DFT results

formula, symmetry, system, theory, remark, result
Zr5C4N, Immm, "(010) surface, 7.0 Å film", DFT-r2SCAN, -, surface energy 1.71 J/m²
γ-GaSe, R3m, "Na substituting for Ga (site 1 of 2), 1 in 14", r²SCAN+rVV10, -, energy of substitution 0.46 eV
Fe3Ga4In4Ru, "Imm2, orthorhombic", -, PBEsol+DMFT, -, largest local d moment surviving at long times in the paramagnet 0.963 Bohr magnetons; largest unscreened (instantaneous) d-shell local moment 1.921 Bohr magnetons; quasiparticle mass enhancement 2.330
BiLuO4, "C2/c, monoclinic", "(010) surface plane, 16.4 Å film", DFT-r2SCAN, -, surface energy 1.44 J/m²
ordered YTe0.5Se0.5, "P6_3/mmc, hexagonal", "(11-20) surface plane, 8.2 Å film", DFT-HSE06, -, WF 2.97 eV
Mn2AuS4, Fd-3m, "Bi substituting for Au, 1 in 4", HISS, -, density of states within about 0.4 eV of the Fermi energy 0.308 states/eV per atom; spin polarisation near the Fermi level 96.96 %; net magnetic moment of the simulation cell (spin only) 30 Bohr magnetons; maximum local spin moment 4.299 Bohr magnetons
CuMg2Sc, "C2/m, monoclinic", "Li dopant on a Mg site (Li_Mg) (12-fold site), 1 in 16", SOGGA, -, density of states within about 0.4 eV of the Fermi energy 0.693 states/eV per atom
CrO8SbSc2, "Cmmm, orthorhombic", "neutral Sc vacancy defect (Vac_Sc), 24-atom cell", HLE16, doubtful, net magnetic moment of the simulation cell (spin only) 1 Bohr magnetons; maximum local spin moment 1.668 Bohr magnetons
Hf4NbC2N3, Cm, -, DFT-r2SCAN, -, enthalpy of formation -1.52 eV per atom
Fe8MnPt3, "Cmmm, orthorhombic", "neutral Pt vacancy defect (Vac_Pt) (next to 10 Fe and 2 Mn), 24-atom cell", PBEsol+DMFT, not the ground state, largest local d moment surviving at long times in the paramagnet 3.430 Bohr magnetons; largest unscreened (instantaneous) d-shell local moment 3.631 Bohr magnetons
Ti5Sb3, I4/mcm, -, DFT-HSE06, -, density of states within about 0.4 eV of the Fermi energy 0.681 states/eV per atom
LuO3Y, "R-3, rhombohedral", "(0001) surface plane, 9.9 Å film", DFT-HSE06, -, surface energy 1.51 J/m²
Al8In, "I4/mmm, tetragonal", -, SevenNet-0 (machine-learned potential), -, Hill shear modulus 7.15 GPa; polycrystalline Young's modulus (Hill) 20.65 GPa; elastic constant C11 66.24 GPa; elastic constant C12 62.88 GPa; elastic constant C13 51.04 GPa; elastic constant C33 82.85 GPa
CdMgSSe, "P4/mmm, tetragonal", "(110) surface plane, 13.6 Å film", DFT-HSE06, -, computed bandgap 0.78 eV
F5K2Ti, "Immm, orthorhombic", -, SevenNet-0 (machine-learned potential), -, enthalpy of formation -3.12 eV per atom
AlAuNb, "P6_3/mmc, hexagonal", "(11-20) surface plane, 6.6 Å film", DFT-r2SCAN, -, computed bandgap 0.00 eV
Ga7As6Sb, Cm, "S substituting for As (site 1 of 3), 1 in 12", vdW-DF3-opt2, -, computed E_LUMO − E_HOMO 0.000 eV
As2CsNa2Rb3, "P3m1, trigonal", -, DFT-PBEsol, -, computed bandgap 0.20 eV
Al2Mg2S3Te2, "P-3m1, trigonal", "two-dimensional (2D) nanosheet, 1 layer", r²SCAN+rVV10, -, EA 2.69 eV
Hf2N6YZr3, "P-1, triclinic", "neutral N interstitial (N_i), 36-atom cell, from the pure elements", DFT-HSE06, doubtful: it includes the strain energy of another functional's geometry, ΔE_f 2.54 eV
Fe8Hf3V, "R3m, rhombohedral", "neutral vanadium antisite on the Hf site (next to 12 Fe and 4 Hf), 36-atom cell", DFT-PBEsol, doubtful, density of states within about 0.4 eV of the Fermi energy 1.141 states/eV per atom; spin polarisation near the Fermi level -17.13 %; net magnetic moment of the simulation cell (spin only) 31.46 Bohr magnetons; maximum local spin moment 1.757 Bohr magnetons
AuSbSn, "R3, rhombohedral", -, r²SCAN-L, -, density of states within about 0.4 eV of the Fermi energy 0.471 states/eV per atom
AgPS, "Pnma, orthorhombic", -, SevenNet-0 (machine-learned potential), without LO-TO splitting, highest Γ-point phonon frequency 439 cm^-1
Co5Mn6Ni, "Immm, orthorhombic", -, DFT-r2SCAN, -, average volume per atom 11.6 Å3/atom
Br4CdNa2, "Cmmm, orthorhombic", -, DFT (LDA), -, computed maximum bandgap in the neighbourhood of the Fermi energy 3.033 eV; computed E_LUMO − E_HOMO 3.033 eV
Ga5Al2P4Sb3, Cm, "neutral Ga-on-P antisite (site 1 of 4), 42-atom cell", DFT-PBEsol, -, computed E_LUMO − E_HOMO 0.000 eV
scandium nickel borocarbide, "I4/mmm, tetragonal", "(100) surface plane, 6.7 Å film", SevenNet-0 (machine-learned potential), -, surface energy 1.67 J/m²
La3NZn, -, "film with its surfaces parallel to the (11-20) planes, about 11 Å thick (on the ordered crystal's own axes)", PBEsol+SOC, -, density of states within about 0.2 eV of the Fermi energy 0.951 states/eV per atom
La6Pd13Zn4, "Im-3m, cubic", "In dopant on a Pd site (In_Pd) (6-fold site), 1 in 26", DFT-r2SCAN, -, "a-axis lattice constant 9.758 angstrom; ⟨d_NN⟩ (dopant site, 6-fold coordination) 3.093 angstrom; ΔV_atom/V_atom 1.397 %"
Mo3Ta5, "Pmm2, orthorhombic", "neutral Mo vacancy defect (Vac_Mo) (next to 4 Mo and 4 Ta), 32-atom cell, Mo-rich", r²SCAN+SOC, doubtful: it includes the strain energy of another functional's geometry, ΔE_f 3.81 eV
Cs2PoAt6, Fm-3m, "(111) surface, 20.7 Å film", HISS, -, ionization energy 6.22 eV
C4GeN8Si, "P-43m, cubic", -, DFT (LDA), doubtful: it includes the strain energy of another functional's geometry, enthalpy of formation -0.11 eV per atom